La2B2O4SeS [Cm] by r2SCAN meta-GGA => formation energy from the elements -2.77 eV atom⁻¹
AlIn4N2Sb3 [R3m, rhombohedral] by r2SCAN meta-GGA => formation energy from the elements 0.08 eV atom⁻¹
Ca2MgO3 [P-3m1, trigonal] by SevenNet-0 (machine-learned potential) => single-crystal elastic constant C44 70.61 GPa, isotropic Poisson ratio (VRH) 0.258, aggregate compressional wave velocity V_P 7.894 km s⁻¹, v_t (polycrystal) 4.507 km s⁻¹, elastic-constant Debye temperature T_D 640.4 K
S4SeSn [P2/m, monoclinic], at 8 GPa by r²SCAN+rVV10 (remark: without LO-TO splitting) => highest phonon wavenumber at q = 0 (without LO–TO splitting) 367 cm^-1
ordered Cs0.5Rb0.5Se [Pmc21, orthorhombic] by r2SCAN meta-GGA => atomic volume 36.5 Å^3/atom
CdS7Zn6 [R3m, rhombohedral], under +1.8% shear between [11-20] and [0001] by DFT (PBEsol) => E_strain 0.532 meV per atom, stress in shear 0.475 GPa
2H-silicon carbide, under +2.4% shear between [11-20] and [1-100] by optB88-vdW => E_strain 3.801 meV per atom, stress in shear 4.717 GPa
Sr2NiAl [R3m] by DFT (PBEsol) => formation energy from the elements -0.17 eV atom⁻¹
Mo3N5Nb2 [P-6m2, hexagonal], in the W2Mo3N5 lattice by HSE06 hybrid DFT => DOS near E_F (about ±0.2 eV) 0.306 states/eV per atom
AgAl3Ti2 [Cmmm, orthorhombic] by r2SCAN meta-GGA => maximum distance from Ag to its first-shell neighbors 2.883 Å
CGe3Si2Sn2 [Amm2, orthorhombic] by r2SCAN meta-GGA => mean nearest-neighbor distance d_NN(Sn) 2.246 Å
Al3Cd2Sr [P6/mmm, hexagonal] by HSE06 hybrid DFT => DOS near E_F (about ±0.2 eV) 0.418 states/eV per atom
AgAs2In3S2 [P-4m2, tetragonal], at 3 GPa by HSE06 hybrid DFT => theoretical E_g (direct) 0.807 eV
ordered Mg0.25Hg0.75S0.75Te0.25 [Pmn21, orthorhombic] by HSE06 hybrid DFT => lowest zone-center optical phonon frequency (negative if imaginary) 23.52 cm^-1
Cl6Cs2InLi [P-3m1, trigonal] by DFT-LDA => ⟨ε_∞⟩ 2.961, mean long-wavelength refractive index 1.721, optical anisotropy Δn (n_e − n_o) 0.011
L12 Pt3Ag [Pm-3m], -1.6% uniaxial strain along [001] by HSE06 hybrid DFT => theoretical band gap 0.00 eV